{"compound": "wurtzite AlN", "space_group": "P63mc", "system": "Ca on Al's site next to Mg on Al's site, charge +1, spin 3/2, about Cs symmetry, nucleus: Al with 4 N at 1.86 to 1.90 Å, 5.24 Å from the atom with the most spin, mean of 2 alike", "method": "r2SCAN on HSE06 geometries", "remark": "a state with opposed spins is lower; the ground state is unsure", "quadrupole coupling eQVzz/h of ²⁷Al [MHz]": 5.49, "net spin on the atom (in its Voronoi cell) [electrons]": -0.006}